Crystal; Case; Method; Remark; IAO partial charge on Cl in the ground state [e]
Si₄O₅N₂ film on the Si(001) substrate; "added Cl atom (bonded to 1 Si at 2.04 Å; 2.9 Å into the amorphous Si4O5N2 from the interface) at a Si dangling bond (backed by two N and one O) with added Cl (charge 0; 2.3 Å into the amorphous Si4O5N2 from the interface) in a stack"; DFT-HSE06; one small model of the interface; -0.27